Formula, Space group, Case, Method, Energy of formation [eV]
RuPt4NiGe4, Amm2, "neutral Ge vacancy (next to 2 Ni, 4 Pt and 2 Ru), 30-atom cell, from the pure elements", DFT (r2SCAN), 2.0